Computed values

Q: What does rev-vdW-DF2 give for W2S3Se [P-3m1, #164] (remark: doubtful: it includes the strain energy of another functional's geometry)?
A: The energy relative to the P3m1 order is 0.935 meV/atom.